Calculations on SrAu4Al (Cmcm) with r2SCAN yield a ⟨q_Bader⟩(Sr) of 1.44 e, a ⟨q_Bader⟩(Au) of -0.83 e and a ⟨q_Bader⟩(Al) of 1.88 e.
With r2SCAN+rVV10, we obtain for monoclinic Rb3Ba2NpSe6 (C2/m, monoclinic) a ⟨q_Bader⟩(Rb) of 0.79 e, a ⟨q_Bader⟩(Ba) of 1.43 e, a ⟨q_Bader⟩(Np) of 1.92 e and a ⟨q_Bader⟩(Se) of -1.19 e.
With r2SCAN, we obtain for monoclinic Pb2AuNpO8 (C2/m, monoclinic) a ⟨q_Bader⟩(Pb) of 2.00 e, a ⟨q_Bader⟩(Au) of 1.20 e, a ⟨q_Bader⟩(Np) of 2.85 e and a ⟨q_Bader⟩(O) of -1.01 e.
With r2SCAN, we obtain for tetragonal NdGa2Al2 (I4/mmm, tetragonal) a ⟨q_Bader⟩(Nd) of 1.39 e, a ⟨q_Bader⟩(Ga) of -1.81 e and a ⟨q_Bader⟩(Al) of 1.11 e.
Calculations on tetragonal YSbTe (P4/nmm, tetragonal) with r2SCAN+rVV10 yield a ⟨q_Bader⟩(Y) of 1.78 e, a ⟨q_Bader⟩(Sb) of -0.56 e and a ⟨q_Bader⟩(Te) of -1.22 e.
Calculations on LaRu2P2 (I4/mmm) with r2SCAN yield a ⟨q_Bader⟩(La) of 1.59 e, a ⟨q_Bader⟩(Ru) of -0.21 e and a ⟨q_Bader⟩(P) of -0.59 e.
With r2SCAN, we obtain for rhombohedral LiTbS2 (R-3m, rhombohedral) a ⟨q_Bader⟩(Li) of 0.91 e, a ⟨q_Bader⟩(Tb) of 1.94 e and a ⟨q_Bader⟩(S) of -1.43 e.
With r2SCAN, we obtain for tetragonal SrIr2Sn2 (I4/mmm, tetragonal) a ⟨q_Bader⟩(Sr) of 1.42 e, a ⟨q_Bader⟩(Ir) of -0.98 e and a ⟨q_Bader⟩(Sn) of 0.27 e.